DFT results

* aluminum nitride (AlN), native N interstitial (N_i), charge 0, spin 1/2, about Cs symmetry, nucleus: Al with 4 N at 1.83 to 1.88 Å, 1.83 Å from the atom with the most spin: PBEsol on HSE06 geometries (remark: the isotropic part lacks core polarization) isotropic hyperfine parameter a for ²⁷Al -20.2 MHz, axial hyperfine coupling constant b of ²⁷Al with A∥ = a + 2b 0.61 MHz
* θ-Al2O3 (space group C2/m), interstitial H, charge 0, spin 1/2, about Cs symmetry, nucleus: Al with 6 O at 1.83 to 2.01 Å, 4.29 Å from the atom with the most spin: hybrid DFT (HSE06) (remark: this charge is never the stable one; the isotropic part lacks core polarization) isotropic hyperfine parameter a for ²⁷Al 18.4 MHz, axial hyperfine coupling constant b of ²⁷Al with A∥ = a + 2b 1.43 MHz